r2SCAN+D3(BJ) predicts that LiCuClBr (11-20) (P3m1) (film 11.6 angstroms in thickness) has an ionisation energy of 5.50 eV.